Simulation summary

Q: What does OrbMol (a learned potential, on PBE0 structures) give for H₃Si–SH bond insertion by AlBr?
A: The dissociation energy of the complex back to reactants is 21.36 kJ mol⁻¹, the energy barrier of the insertion reaction is 84.95 kJ mol⁻¹ and the ΔE_rxn is -116.88 kJ mol⁻¹.

Q: What does OrbMol (a learned potential, on PBE0 structures) give for H₃Si–OCH₃ bond insertion by CFI?
A: The dissociation energy of the complex back to reactants is 13.97 kJ mol⁻¹ and the energy barrier of the insertion reaction is -1.36 kJ mol⁻¹.

Q: What does CCSD(T) at the basis limit give for H₃Ge–SH bond insertion by AlI?
A: The dissociation energy of the complex back to reactants is 26.12 kJ mol⁻¹, the energy barrier of the insertion reaction is 62.02 kJ mol⁻¹ and the ΔE_rxn is -165.70 kJ mol⁻¹.

Task: estimate the HSE06 (PySCF, grid: 75x302, spin orbit: False) result for H₃Ge–NHSiH₃ bond insertion by Al(NH₂).
Answer: dissociation energy of the complex back to reactants 19.18 kJ mol⁻¹, energy barrier of the insertion reaction 18.99 kJ mol⁻¹ and ΔE_rxn -212.30 kJ mol⁻¹